We ran PBEsol on HSE06 geometries on Ti-site Tc (Tc_Ti) in rutile TiO2 (spin-1 center in the +1 charge state, symmetry close to C2) and found that its summed spin population Σρ(O) is 0.44 electrons, its summed spin population Σρ(Tc) is 1.34 electrons and its summed spin population Σρ(Ti) is 0.22 electrons.

When Zr-site Pt (Pt_Zr) in monoclinic ZrO2 [P2_1/c] (q = -1, S = 1/2, approximately C1 symmetry) is calculated with DD-PBE0 on HSE06 geometries (remark: this charge is never the stable one), the summed spin population Σρ(O) is 0.31 electrons, the summed spin population Σρ(Pt) is 0.65 electrons and the summed spin population Σρ(Zr) is 0.04 electrons.

We ran PBEsol on HSE06 geometries on a vacancy–vacancy defect pair (v_O–v_O) in ZrSiO4 [I4_1/amd] (defect charge +1, electron spin 1/2, point symmetry close to C_2v) and found that its summed spin population Σρ(O) is 0.28 electrons, its summed spin population Σρ(Si) is 0.33 electrons and its summed spin population Σρ(Zr) is 0.39 electrons.

When Y-site Zr (Zr_Y) in cubic Y2O3 [Ia-3] (0 charge state, spin-1/2, at the Y site with 6 O neighbors at an average distance of 2.28 Å, near-C3 symmetry) is calculated with DD-PBE0 on HSE06 geometries, the summed spin population Σρ(O) is 0.35 electrons, the summed spin population Σρ(Y) is 0.17 electrons and the summed spin population Σρ(Zr) is 0.47 electrons.

When Sn-site Rh (Rh_Sn) in rutile SnO2 (+1 charge state, total spin 1, close to D2h) is calculated with PBEsol on HSE06 geometries, the summed spin population Σρ(O) is 1.03 electrons, the summed spin population Σρ(Rh) is 0.97 electrons and the summed spin population Σρ(Sn) is 0.00 electrons.

When a S–Sn defect pair (S_O–Sn_Si) in α-quartz SiO2 (q = -1, S = 1/2, approximately C1 symmetry) is calculated with DD-PBE0 on HSE06 geometries, the summed spin population Σρ(O) is 0.30 electrons, the summed spin population Σρ(S) is 0.28 electrons, the summed spin population Σρ(Si) is 0.01 electrons and the summed spin population Σρ(Sn) is 0.41 electrons.

When a S–vacancy defect pair (S_O–v_O) in wurtzite ZnO (q = +1, S = 1/2, approximate Cs symmetry) is calculated with PBEsol on HSE06 geometries (remark: this charge is never the stable one), the summed spin population Σρ(O) is 0.38 electrons, the summed spin population Σρ(S) is 0.04 electrons and the summed spin population Σρ(Zn) is 0.57 electrons.